DFT results

Q: What does r2SCAN+U give for CaMoSiO₅ in C2/c, no. 15?
A: The E(VB) − E(VB−1) in the spin channel of the valence-band maximum is 0.00 eV.

Task: estimate the r2SCAN+rVV10 result for K₂AgBr₄ in P4/mmm, no. 123.
Answer: in-plane (ab) electron effective mass 0.92 mₑ

Task: estimate the r2SCAN+U result for Ba₂MnPtO₆ in P3̄m1, no. 164.
Answer: max. atomic-sphere spin moment m_s 2.59 μB

Q: What does r²SCAN give for SrMgAu₄Sn₂ in R3̄m, no. 166?
A: The computed E_gap with SO coupling is 0.00 eV.